{"compound": "clean Ge(100)-p(2×2) with buckled dimers", "system": "C atom (bonded to 2 H, C and Al; one of 3 alike) of intact adsorbed AlEt3, surface concentration Γ = 0.78 nm⁻²", "method": "PBEsol ΔSCF on r2SCAN+rVV10 geometries", "remark": "its lab check passed, but had no case like this; at best metastable, as a reacted form is lower", "C 1s BE (vs. E_vac of the adsorbate-free surface, one-point calibration to experiment) [eV]": 287.79}
{"compound": "hydroxylated α-Al2O3(0001) surface with 15.3 bridging OH groups per nm²", "system": "C atom (in a molecule with no bond to the surface; bonded to 2 H and 2 C; one of 2 alike) of intact adsorbed tricarbonyl(1,3-cyclohexadiene)ruthenium, surface concentration Γ = 0.73 nm⁻²", "method": "PBEsol ΔSCF on r2SCAN+rVV10 geometries", "remark": "its lab check passed, but had no case like this", "C 1s BE (vs. E_vac of the adsorbate-free surface, one-point calibration to experiment) [eV]": 289.84}
{"compound": "low-cristobalite SiO2 (101) facet carrying trimethylsilyloxy groups at 2.4/nm² and OH at 2.4/nm²", "system": "C atom (bonded to 3 H and Al; one of 2 alike) of intact adsorbed AlHMe2, surface concentration Γ = 0.61 nm⁻²", "method": "r2SCAN ΔSCF on r2SCAN+rVV10 geometries", "remark": "its lab check passed, but had no case like this; one of several forms of this termination", "C 1s BE (vs. E_vac of the adsorbate-free surface, one-point calibration to experiment) [eV]": 287.83}
{"compound": "Si3N4(0001) (β phase, NH2: 6.0 nm⁻², NH: 6.0 nm⁻²)", "system": "C atom (in a molecule with no bond to the surface; bonded to 2 H and 2 C; one of 2 alike) of intact adsorbed Ru(EtCp)2, surface concentration Γ = 0.67 nm⁻²", "method": "HSE06 ΔSCF on r2SCAN+rVV10 geometries", "remark": "its lab check passed, but had no case like this", "C 1s BE (vs. E_vac of the adsorbate-free surface, one-point calibration to experiment) [eV]": 289.44}
{"compound": "a-HfO2 with F coverage of 6.7 nm⁻²", "system": "C atom (bonded to H and 2 C) of intact adsorbed hexafluoroacetylacetone (enol), surface concentration Γ = 0.84 nm⁻²", "method": "HSE06 ΔSCF on r2SCAN+rVV10 geometries", "remark": "its lab check passed, but had no case like this; one small patch, and a learned potential made the glass; the surface is metastable, as it has a lower form; a bond of the surface opens", "C 1s BE (vs. E_vac of the adsorbate-free surface, one-point calibration to experiment) [eV]": 290.56}
{"compound": "pristine cobalt (0001) substrate", "system": "C atom (bonded to H, 2 C and Mg; one of 3 alike) of intact adsorbed MgCp2, surface concentration Γ = 1.19 nm⁻²", "method": "RPBE ΔSCF on r2SCAN+rVV10 geometries", "remark": "its lab check passed, but had no case like this; partly dissociated, with a bond stretched by over 18%; at best metastable, as a reacted form is lower", "C 1s BE (vs. E_F, one-point calibration to experiment) [eV]": 284.33}
{"compound": "pristine tungsten (110) substrate", "system": "C atom (bonded to 3 H and N; one of 6 alike) of intact adsorbed SiH(NMe2)3, surface concentration Γ = 0.88 nm⁻²", "method": "RPBE ΔSCF on r2SCAN+rVV10 geometries", "remark": "its lab check passed, but had no case like this; at best metastable, as a reacted form is lower", "C 1s BE (vs. E_F, one-point calibration to experiment) [eV]": 285.61}
{"compound": "Ru(0001) fully covered with fcc-site H", "system": "C atom (in C8H23N2Si; bonded to 2 H, N and C; C-N 1.46 Å, C-C 1.52 Å; one of 2 alike) of reacted SiH2(NEt2)2 (turned into C8H23N2Si (with H from the slab, on Ru)), surface concentration Γ = 0.63 nm⁻²", "method": "r2SCAN ΔSCF on r2SCAN+rVV10 geometries", "remark": "its lab check passed, but had no case like this; other products may be lower; the hole is probably overscreened in this small cell", "C 1s BE (vs. E_F, one-point calibration to experiment) [eV]": 285.95}
{"compound": "Si(100)(2×1) with 0.5 ML OH and 0.5 ML H paired on each dimer, with OH confined to one side of the row", "system": "C atom (bonded to 3 H and N; one of 4 alike) of intact adsorbed Hf(NEtMe)4, surface concentration Γ = 0.42 nm⁻²", "method": "HSE06 ΔSCF on r2SCAN+rVV10 geometries", "remark": "its lab check passed, but had no case like this; the surface is metastable, as it has a lower form; at best metastable, as a reacted form is lower", "C 1s BE (vs. E_vac of the adsorbate-free surface, one-point calibration to experiment) [eV]": 289.80}
{"compound": "pristine copper (111) substrate", "system": "C atom (bonded to 2 H, C and S) of intact adsorbed HexSH, surface concentration Γ = 0.67 nm⁻²", "method": "PBEsol ΔSCF on r2SCAN+rVV10 geometries", "remark": "its lab check passed, but had no case like this", "C 1s BE (vs. E_F, one-point calibration to experiment) [eV]": 285.34}
{"compound": "TiN(111) with a complete NH monolayer at the would-be N positions", "system": "C atom (in C7H13N2Ti; bonded to 3 H and N; one of 2 alike) of the adsorbed product of the step N-Ti(C5H5)(NMe2)2* + NH3 → N-Ti(C5H5)(NH2)(NMe2)* + HNMe2 (earlier: TiCp(NMe2)3 binds at N-H and loses NMe2 as HNMe2), surface concentration Γ = 1.08 nm⁻²", "method": "PBEsol ΔSCF on r2SCAN+rVV10 geometries", "remark": "its lab check passed, but had no case like this; an idealized termination; the product may have lower forms; the hole is probably overscreened in this small cell", "C 1s BE (vs. E_F, one-point calibration to experiment) [eV]": 286.34}
{"compound": "bare θ-TaN(0001), ending in Ta", "system": "C atom (in C3H7O; bonded to 3 H and C; one of 2 alike) of reacted iPrOH (split into C3H7O (on Ta) and H (on Ta)), surface concentration Γ = 1.12 nm⁻²", "method": "PBEsol ΔSCF on r2SCAN+rVV10 geometries", "remark": "its lab check passed, but had no case like this; the surface is metastable, as it has a lower form; other products may be lower", "C 1s BE (vs. E_F, one-point calibration to experiment) [eV]": 284.79}
{"compound": "pristine (001) facet of C54-type TiSi2", "system": "C atom (bonded to 3 H and B) of intact adsorbed BMe3, surface concentration Γ = 0.64 nm⁻²", "method": "r2SCAN ΔSCF on r2SCAN+rVV10 geometries", "remark": "its lab check passed, but had no case like this; the thin slab distorts; the surface is metastable, as it has a lower form; a bond of the surface opens", "C 1s BE (vs. E_F, one-point calibration to experiment) [eV]": 284.07}
{"compound": "fluorinated wurtzite ZnO(0001), with 5.6 bridging F per nm²", "system": "C atom (in C2H3O2; bonded to 3 H and C) of reacted acetic acid (split into C2H3O2 (on Zn) and H (on F)), surface concentration Γ = 0.92 nm⁻²", "method": "r2SCAN ΔSCF on r2SCAN+rVV10 geometries", "remark": "its lab check passed, but had no case like this; the slab has an unscreened polarization field; the slab's own field lowers the top's lines by roughly 0.2 eV against the substrate's; other products may be lower", "C 1s BE (vs. E_vac of the adsorbate-free surface, one-point calibration to experiment) [eV]": 290.60}
{"compound": "bare, unpassivated (101) surface of the anatase polymorph of TiO2", "system": "C atom (bonded to H and 2 C) of intact adsorbed hexafluoroacetylacetone (enol), surface concentration Γ = 0.86 nm⁻²", "method": "HSE06 ΔSCF on r2SCAN+rVV10 geometries", "remark": "its lab check passed, but had no case like this; at best metastable, as a reacted form is lower", "C 1s BE (vs. E_vac of the adsorbate-free surface, one-point calibration to experiment) [eV]": 289.86}
{"compound": "bare monoclinic ZrO2(-111)", "system": "C atom (in C2H6ClSi; bonded to 3 H and Si; one of 2 alike) of reacted SiMe2Cl2 (split into C2H6ClSi (on O and Zr) and Cl (on Zr)), coverage 0.75 per nm²", "method": "PBEsol ΔSCF on r2SCAN+rVV10 geometries", "remark": "its lab check passed, but had no case like this; other products may be lower", "C 1s BE (vs. E_vac of the adsorbate-free surface, one-point calibration to experiment) [eV]": 289.62}
{"compound": "GaN(0001) with 75% OH and 25% H2O on the top-layer Ga sites", "system": "C atom (in C5HF6O2, which has no bond to the surface; bonded to H and 2 C) of reacted hexafluoroacetylacetone (enol) (split into C5HF6O2 (with no bond to the surface) and H (on O)), surface concentration Γ = 0.95 nm⁻²", "method": "HSE06 ΔSCF on r2SCAN+rVV10 geometries", "remark": "its lab check passed, but had no case like this; the slab has an unscreened polarization field; the surface is metastable, as it has a lower form; the slab's own field lowers the top's lines by roughly 0.2 eV against the substrate's; other products may be lower", "C 1s BE (vs. E_vac of the adsorbate-free surface, one-point calibration to experiment) [eV]": 289.46}
{"compound": "pristine platinum (111) substrate", "system": "C atom (in C6H18N3Ti; bonded to 3 H and N; one of 6 alike) of the adsorbed product of the step Ti(NMe2)4 → Ti(NMe2)3* + NMe2*, surface concentration Γ = 0.94 nm⁻²", "method": "RPBE ΔSCF on r2SCAN+rVV10 geometries", "remark": "its lab check passed, but had no case like this; the program warned about the relaxation's electronic state; the product may have lower forms", "C 1s BE (vs. E_F, one-point calibration to experiment) [eV]": 285.22}
{"compound": "Si0.5Ge0.5(100)-(2×1) slab whose dimer atoms each carry one Cl", "system": "C atom (in C2H5; bonded to 2 H and C, and to Si of the surface) of reacted AlEt3 (split into C4H10AlCl (with Cl from the slab, with no bond to the surface) and C2H5 (on Si)), surface concentration Γ = 0.82 nm⁻²", "method": "r2SCAN ΔSCF on r2SCAN+rVV10 geometries", "remark": "its lab check passed, but had no case like this; one random arrangement of the alloy; other products may be lower", "C 1s BE (vs. E_vac of the adsorbate-free surface, one-point calibration to experiment) [eV]": 289.29}
{"compound": "OH-terminated amorphous InGaZnO4 (6.9 OH nm⁻²)", "system": "C atom (in C2H7GaNO; bonded to 3 H and N; one of 2 alike) of the adsorbed product of the step O-Ga(NMe2)2* + H2O → O-Ga(NMe2)(OH)* + HNMe2 (earlier: Ga(NMe2)3 monomer binds at O-H and loses NMe2 as HNMe2), surface concentration Γ = 0.86 nm⁻²", "method": "PBEsol ΔSCF on r2SCAN+rVV10 geometries", "remark": "its lab check passed, but had no case like this; one small patch, and a learned potential made the glass; the surface is metastable, as it has a lower form; the product may have lower forms", "C 1s BE (vs. E_vac of the adsorbate-free surface, one-point calibration to experiment) [eV]": 290.81}
{"compound": "bare bixbyite In2O3(111)", "system": "C atom (bonded to O and 2 C) of intact adsorbed acetylacetone (enol), coverage 0.56 per nm²", "method": "HSE06 ΔSCF on r2SCAN+rVV10 geometries", "remark": "at best metastable, as a reacted form is lower", "C 1s BE (vs. E_vac of the adsorbate-free surface, one-point calibration to experiment) [eV]": 291.15}
{"compound": "hydroxylated hexagonal La2O3(0001) with a surface OH concentration of 10.0 × 10¹⁴ cm⁻²", "system": "C atom (bonded to O and 2 C, and to O of the surface) of intact adsorbed acetylacetone (enol), surface concentration Γ = 0.83 nm⁻²", "method": "r2SCAN ΔSCF on r2SCAN+rVV10 geometries", "remark": "its lab check passed, but had no case like this; one of several forms of this termination; the surface is metastable, as it has a lower form; at best metastable, as a reacted form is lower; a bond of the surface opens; a little less sure, as it converged slowly", "C 1s BE (vs. E_vac of the adsorbate-free surface, one-point calibration to experiment) [eV]": 291.26}
{"compound": "Mo(110), with half a layer of O in threefold hollows (2×1)", "system": "C atom (in C2H6In; bonded to 3 H and In; one of 2 alike) of the adsorbed product of the step InMe3 → InMe2* + Me*, coverage 0.89 per nm²", "method": "PBEsol ΔSCF on r2SCAN+rVV10 geometries", "remark": "its lab check passed, but had no case like this; the product may have lower forms", "C 1s BE (vs. E_F, one-point calibration to experiment) [eV]": 284.15}
{"compound": "p(2×2)-O/Ir(111) (0.25 ML, fcc hollow)", "system": "C atom (bonded to 3 H and C; one of 3 alike) of intact adsorbed tBuOH, surface concentration Γ = 0.98 nm⁻²", "method": "RPBE ΔSCF on r2SCAN+rVV10 geometries", "remark": "its lab check passed, but had no case like this; the hole is probably overscreened in this small cell", "C 1s BE (vs. E_F, one-point calibration to experiment) [eV]": 284.55}
{"compound": "bare Ta(110)", "system": "C atom (in CO; bonded to O, and to 4 Ta of the surface) of the adsorbed product of the step W(CO)5* → W(CO)4* + CO* (earlier: W(CO)6 dissociates at its bond to CO), coverage 0.81 per nm²", "method": "RPBE ΔSCF on r2SCAN+rVV10 geometries", "remark": "its lab check passed, but had no case like this; the product may have lower forms", "C 1s BE (vs. E_F, one-point calibration to experiment) [eV]": 284.12}
{"compound": "clean CoSi2(111) surface with Si–Co–Si trilayer termination", "system": "C atom (bonded to 2 H, N and C) of intact adsorbed HNEtMe, surface concentration Γ = 0.91 nm⁻²", "method": "PBEsol ΔSCF on r2SCAN+rVV10 geometries", "remark": "its lab check passed, but had no case like this", "C 1s BE (vs. E_F, one-point calibration to experiment) [eV]": 286.05}